Simulation summary

the gas-phase reaction Hf(N(CH3)2)4 → Hf(N(CH3)2)3(CH3N) + CH3 was studied in r²SCAN-D4//PBE0-D3(BJ) (remark: not checked against measurements), where its ΔH_rxn at 298 K equals 301.0 kJ mol⁻¹.